Computed values

Crystal; Space group; System; Functional; Remark; Result
rutile SnO2; P42/mnm; +1.5% shear strain between [110] and [001]; HSE06; -; "energy relative to the unstrained cell 0.852 meV/atom; shear stress 1.512 GPa"
Mg₂SiO₄; P3̄m1; -0.75% uniaxial strain along [1-100]; rigid-ion Morse (force field); -; "energy relative to the unstrained cell 0.203 meV/atom; uniaxial stress, positive in tension -0.827 GPa"
ZnCd₃S₂Te₂; R3m; -1% biaxial strain in the (0001) plane; PET-MAD-S 1.6 (machine-learned potential); -; "energy relative to the unstrained cell 1.593 meV/atom; mean in-plane stress, positive in tension -0.915 GPa"
ZnCu₂GeS₄; Ama2; +1.5% biaxial strain in the (100) plane, other dimensions held; PET-OMat-S (machine-learned potential); -; "energy relative to the unstrained cell 3.637 meV/atom; mean in-plane stress, positive in tension 1.939 GPa"
PtNi₃Pd₈; P1; -1.6% uniaxial strain along [100]; EAM (force field); -; "energy relative to the unstrained cell 1.527 meV/atom; uniaxial stress, positive in tension -2.112 GPa"
PbHfSiO5; C2/c; +1.5% biaxial strain in the (100) plane; r2SCAN; doubtful; energy relative to the unstrained cell 5.472 meV/atom
orthorhombic CuLa₂O₄; -; +1.5% uniaxial strain along [010]; PET-MAD-S 1.6 (machine-learned potential); -; "energy relative to the unstrained cell 1.585 meV/atom; uniaxial stress, positive in tension 2.553 GPa"
Zn₃Cd₂STe₄; R3m; +4.5% shear strain between [1-100] and [11-20]; MACE-MPA-0 (machine-learned potential); -; "energy relative to the unstrained cell 2.446 meV/atom; shear stress 0.562 GPa"
Fe14AlSn; Cmmm; +2% biaxial strain in the (010) plane; CHGNet 0.3.0 (machine-learned potential); -; "energy relative to the unstrained cell 5.778 meV/atom; mean in-plane stress, positive in tension 3.702 GPa"
Sb₂Te₃; R3̄c; -1% uniaxial strain along [1-100]; TM; -; "energy relative to the unstrained cell -5.902 meV/atom; uniaxial stress, positive in tension 0.562 GPa"
Ga6NP5; P3m1; -1% biaxial strain in the (0001) plane; r2SCAN; -; "energy relative to the unstrained cell 2.549 meV/atom; mean in-plane stress, positive in tension -2.188 GPa"
TiSn2S3Se3; R3; -2% uniaxial strain along [11-20]; rev-vdW-DF2; -; "energy relative to the unstrained cell 2.596 meV/atom; uniaxial stress, positive in tension -1.599 GPa"
Mg₄RbSb₃; P4/mmm; +0.5% uniaxial strain along [001]; PBE0; -; "energy relative to the unstrained cell 0.115 meV/atom; uniaxial stress, positive in tension 0.155 GPa"
SbSe₂; C2/m; +2% biaxial strain in the (001) plane; PET-OMat-S+D3(BJ) (machine-learned potential); -; "energy relative to the unstrained cell 3.482 meV/atom; mean in-plane stress, positive in tension 0.980 GPa"
VW4Ge3; I4/mcm; +1.5% biaxial strain in the (001) plane; SevenNet-0 (machine-learned potential); -; "energy relative to the unstrained cell 5.838 meV/atom; mean in-plane stress, positive in tension 4.206 GPa"
MgMnNb₆; Pm3̄; -2.4% uniaxial strain along [111]; OFR2; -; "energy relative to the unstrained cell 2.571 meV/atom; uniaxial stress, positive in tension -1.980 GPa"